With r2SCAN+rVV10, we obtain for R-3m Sb(0001) on Fm-3m BaF2(111) (remark: this method failed a lab check: work of separation) a work per unit area to separate the interface into two free surfaces of 0.327 J/m2.
Calculations on Hf deposited on SiGe(110) with r2SCAN with HSE06 band edges yield a φ_Bn of 0.595 eV and a φ_Bp of 0.439 eV.